{"formula": "the third transition state in the aqueous cleavage of the Si-Ge bond of Si(GeH3)(OH)2-GeH3 (a cluster model of SiGe) by HF2⁻ with NH4⁺", "case": "3 further explicit waters, etchant at 1 mol/L, its parts already together, associative path; at this point: 3 H transfers", "xc": "ωB97M-V/SMD//B3LYP-D4", "intrinsic atomic orbital (IAO) charge on the Si center [e]": 1.59, "net atomic charge of the leaving Ge from IAO population analysis [e]": -0.12}
{"formula": "third transition state in the aqueous cleavage of the Si-Si bond of Si(OH)3-SiH2OH (a cluster model of silicon) by OH⁻", "case": "3 further explicit waters, etchant at 1 mol/L, associative path; at this point: H transfer", "xc": "ωB97M-V/SMD//B3LYP-D4", "intrinsic atomic orbital (IAO) charge on the Si center [e]": 1.91, "net atomic charge of the leaving Si from IAO population analysis [e]": 0.41}
{"formula": "third transition state in the aqueous cleavage of the Si-Si bond of Si(SiH3)2(OH)-SiH3 (a cluster model of silicon) by two HF", "case": "3 further explicit waters, etchant at 1 mol/L, its parts already together, associative path; at this point: 2 H transfers", "xc": "ωB97M-V/SMD//B3LYP-D4", "intrinsic atomic orbital (IAO) charge on the Si center [e]": 1.10, "net atomic charge of the leaving Si from IAO population analysis [e]": -0.10}
{"formula": "second intermediate in the aqueous cleavage of the Si-Si bond of Si(SiH3)2(OH)-SiH3 (a cluster model of silicon) by HF", "case": "4 further explicit waters, etchant at 1 mol/L, associative path; at this point: with the bond broken and a new group on the center", "xc": "ωB97M-V/SMD//B3LYP-D4", "intrinsic atomic orbital (IAO) charge on the Si center [e]": 1.07, "net atomic charge of the leaving Si from IAO population analysis [e]": -0.23, "WBI(Si–F, new bond)": 0.57}
{"formula": "second intermediate in the aqueous cleavage of the Si-Si bond of SiH2(OH)-SiH2SiH3 (a cluster model of silicon) by OH⁻", "case": "3 further explicit waters, etchant at 1 mol/L, associative path; at this point: with the bond broken and a new group on the center", "xc": "ωB97M-V/SMD//B3LYP-D4", "intrinsic atomic orbital (IAO) charge on the Si center [e]": 1.36, "net atomic charge of the leaving Si from IAO population analysis [e]": -0.33}
{"formula": "INT2 for Si–Ge bond cleavage in Si(GeH3)3-GeH3 (SiGe cluster model) by aqueous OH⁻", "case": "3 further explicit waters, etchant at 1 mol/L, associative path; at this point: with the bond broken and a new group on the center", "xc": "ωB97M-V/SMD//B3LYP-D4", "intrinsic atomic orbital (IAO) charge on the Si center [e]": 0.59, "net atomic charge of the leaving Ge from IAO population analysis [e]": -0.38, "WBI(Si–O, new bond)": 0.73}
{"formula": "the second intermediate in the aqueous cleavage of the Si-H bond of SiH3-H by OH⁻", "case": "3 further explicit waters, etchant at 1 mol/L, associative path; at this point: with the bond broken and a new group on the center", "xc": "ωB97M-V/SMD//B3LYP-D4", "intrinsic atomic orbital (IAO) charge on the Si center [e]": 1.01, "net atomic charge of the leaving H from IAO population analysis [e]": -0.51, "WBI(Si–O, new bond)": 0.78}
{"formula": "third transition state in the aqueous cleavage of the Si-Si bond of Si(BH3⁻)(SiH3)(OH)-SiH3 (a cluster model of silicon with boron) by OH⁻", "case": "3 further explicit waters, etchant at 1 mol/L, associative path; at this point: H transfer", "xc": "ωB97M-V/SMD//B3LYP-D4", "remark": "continuum solvation is poor at so high a charge", "intrinsic atomic orbital (IAO) charge on the Si center [e]": 1.18, "net atomic charge of the leaving Si from IAO population analysis [e]": 0.00}
{"formula": "the third transition state in the aqueous cleavage of the Si-As bond of SiH2(OH)-AsH2 (a cluster model of arsenic-doped silicon) by OH⁻", "case": "3 further explicit waters, etchant at 1 mol/L, associative path; at this point: H transfer", "xc": "ωB97M-V/SMD//B3LYP-D4", "intrinsic atomic orbital (IAO) charge on the Si center [e]": 1.35, "net atomic charge of the leaving As from IAO population analysis [e]": -0.39}
{"formula": "the second transition state in the aqueous cleavage of the Si-Si bond of Si(OSiH3)2(SiH3)-SiH3 (a cluster model of silicon under its native oxide) by water", "case": "3 further explicit waters, in pure water, direct path with no adduct; at this point: 3 H transfers", "xc": "ωB97M-V/SMD//B3LYP-D4", "intrinsic atomic orbital (IAO) charge on the Si center [e]": 1.50, "net atomic charge of the leaving Si from IAO population analysis [e]": -0.09}
{"formula": "the intermediate in the aqueous cleavage of the Si-Si bond of SiF-Si across the dimer of a nine-atom cage cut from Si(100) and capped with H (a cluster model of silicon) by water", "case": "3 further explicit waters, in pure water, direct path with no adduct; at this point: with the bond broken and a new group on the center", "xc": "ωB97M-V/SMD//B3LYP-D4", "intrinsic atomic orbital (IAO) charge on the Si center [e]": 1.13, "net atomic charge of the leaving Si from IAO population analysis [e]": -0.43, "WBI(Si–O, new bond)": 0.71}
{"formula": "second intermediate in the aqueous cleavage of the Si-Ge bond of SiH2(GeH3)-GeH3 (a cluster model of SiGe) by HO2⁻ (keeping its O-O bond)", "case": "3 further explicit waters, etchant at 1 mol/L, associative path; at this point: with the bond broken and a new group on the center", "xc": "ωB97M-V/SMD//B3LYP-D4", "intrinsic atomic orbital (IAO) charge on the Si center [e]": 0.85, "net atomic charge of the leaving Ge from IAO population analysis [e]": -0.40, "WBI(Si–O, new bond)": 0.68}
{"formula": "the fourth transition state in the aqueous cleavage of the Si-Ge bond of SiHF2-GeH3 (a cluster model of SiGe) by F⁻", "case": "3 further explicit waters, etchant at 1 mol/L, associative path; at this point: 2 H transfers", "xc": "ωB97M-V/SMD//B3LYP-D4", "intrinsic atomic orbital (IAO) charge on the Si center [e]": 1.79, "net atomic charge of the leaving Ge from IAO population analysis [e]": -0.36}
{"formula": "second intermediate in the aqueous cleavage of the Si-Si bond of SiH2(OH)-SiF3 (a cluster model of silicon) by OH⁻", "case": "3 further explicit waters, etchant at 1 mol/L, associative path; at this point: with the bond broken and a new group on the center", "xc": "ωB97M-V/SMD//B3LYP-D4", "intrinsic atomic orbital (IAO) charge on the Si center [e]": 1.37, "net atomic charge of the leaving Si from IAO population analysis [e]": 1.05}
{"formula": "second intermediate in the aqueous oxidation of the Si-Sn bond of Si(OH)3-SnH3 (a cluster model of SiGeSn) by peracetic acid", "case": "3 further explicit waters, etchant at 1 mol/L, multistep oxidation; at this point: with the bond broken and a new group on the center", "xc": "ωB97M-V/SMD//B3LYP-D4", "intrinsic atomic orbital (IAO) charge on the Si center [e]": 1.96, "net atomic charge of the leaving Sn from IAO population analysis [e]": 0.01}
{"formula": "second intermediate in the aqueous cleavage of the Si-Si bond of Si(SiH3)(OH)F-SiH3 (a cluster model of silicon) by OH⁻", "case": "3 further explicit waters, etchant at 1 mol/L, associative path; at this point: with the bond broken and a new group on the center", "xc": "ωB97M-V/SMD//B3LYP-D4", "intrinsic atomic orbital (IAO) charge on the Si center [e]": 1.59, "net atomic charge of the leaving Si from IAO population analysis [e]": -0.24}
{"formula": "the third transition state in the aqueous cleavage of the Si-H bond of Si(OH)2F-H by F⁻", "case": "3 further explicit waters, etchant at 1 mol/L, associative path; at this point: 2 H transfers", "xc": "ωB97M-V/SMD//B3LYP-D4", "intrinsic atomic orbital (IAO) charge on the Si center [e]": 2.03, "net atomic charge of the leaving H from IAO population analysis [e]": -0.40}
{"formula": "the second intermediate in the aqueous cleavage of the Si-Si bond of SiH2(OH)-SiH3 (a cluster model of silicon) by OH⁻", "case": "3 further explicit waters, etchant at 1 mol/L, associative path; at this point: with the bond broken and a new group on the center", "xc": "ωB97M-V/SMD//B3LYP-D4", "intrinsic atomic orbital (IAO) charge on the Si center [e]": 1.36, "net atomic charge of the leaving Si from IAO population analysis [e]": -0.26}
{"formula": "fourth transition state in the aqueous cleavage of the Si-N bond of SiF3-N(SiH3)2 (a cluster model of silicon nitride) by HF", "case": "3 further explicit waters, etchant at 1 mol/L, associative path; at this point: Si-N breaks", "xc": "ωB97M-V/SMD//B3LYP-D4", "intrinsic atomic orbital (IAO) charge on the Si center [e]": 2.07, "net atomic charge of the leaving N from IAO population analysis [e]": -1.18}
{"formula": "second intermediate in the aqueous cleavage of the Si-Si bond of SiH(SiH3)2-SiH3 (a cluster model of silicon) by water (helped by ethylenediamine)", "case": "3 further explicit waters, etchant at 1 mol/L, associative path; at this point: with the bond broken and a new group on the center", "xc": "ωB97M-V/SMD//B3LYP-D4", "intrinsic atomic orbital (IAO) charge on the Si center [e]": 0.71, "net atomic charge of the leaving Si from IAO population analysis [e]": -0.30, "WBI(Si–O, new bond)": 0.88}
{"formula": "third transition state in the aqueous cleavage of the Si-Si bond of SiH2(OH)-SiH2CH3 (a cluster model of carbon-doped silicon) by F⁻", "case": "3 further explicit waters, etchant at 1 mol/L, associative path; at this point: 2 H transfers", "xc": "ωB97M-V/SMD//B3LYP-D4", "intrinsic atomic orbital (IAO) charge on the Si center [e]": 1.44, "net atomic charge of the leaving Si from IAO population analysis [e]": 0.16}
{"formula": "the second intermediate in the aqueous cleavage of the Si-Si bond of SiH2(OH)-Si(SiH3)3 (a cluster model of silicon) by F⁻", "case": "3 further explicit waters, etchant at 1 mol/L, associative path; at this point: with the bond broken and a new group on the center", "xc": "ωB97M-V/SMD//B3LYP-D4", "intrinsic atomic orbital (IAO) charge on the Si center [e]": 1.44, "net atomic charge of the leaving Si from IAO population analysis [e]": -0.52, "WBI(Si–F, new bond)": 0.60}
{"formula": "third transition state in the aqueous cleavage of the Si-Si bond of SiH(OSiH3)2-SiH3 (a cluster model of silicon's native oxide) by F⁻", "case": "3 further explicit waters, etchant at 1 mol/L, associative path; at this point: Si-O forms", "xc": "ωB97M-V/SMD//B3LYP-D4", "intrinsic atomic orbital (IAO) charge on the Si center [e]": 1.69, "net atomic charge of the leaving Si from IAO population analysis [e]": -0.29, "Wiberg bond index of the forming Si–O bond": 0.24}
{"formula": "third transition state in the aqueous cleavage of the Si-H bond of Si(SiH3)(OH)2-H (a cluster model of silicon) by OH⁻", "case": "3 further explicit waters, etchant at 1 mol/L, associative path; at this point: H transfer", "xc": "ωB97M-V/SMD//B3LYP-D4", "intrinsic atomic orbital (IAO) charge on the Si center [e]": 1.50, "net atomic charge of the leaving H from IAO population analysis [e]": -0.45}